| Compound | Space group | Case | Functional | Remark | Result |
|---|---|---|---|---|---|
| MgBeSe2 | I-42d | interstitial H | HSE06 hybrid DFT | - | transition level above valence band (+1/-1) 1.73 eV; transition level below conduction band (+1/-1) 1.92 eV |
| brownmillerite Sr2ScGaO5 | - | V_O defect, Wyckoff 8c, x = 0.01, y = 0.75, z = 0.25 | HSE06 hybrid DFT | further charges may be stable | transition level above valence band (+2/+1) 3.00 eV; transition level below conduction band (+2/+1) 1.51 eV; transition level above valence band (+1/0) 4.04 eV; transition level below conduction band (+1/0) 0.46 eV |